Computed values

compound & space group & theory & result \\
\hline
KInC$_{2}$O$_{6}$ & R-3 & DFT-HSE06 & calculated smallest valence-to-conduction band gap at the same k-point 5.994 eV \\
TaHfC$_{2}$ & R3m & HSE12 & D(E) averaged from about 0.2 eV below to about 0.2 eV above E$_{F}$ 0.325 states/eV per atom; average band velocity magnitude at E$_{F}$ 5.385 10⁵ m/s \\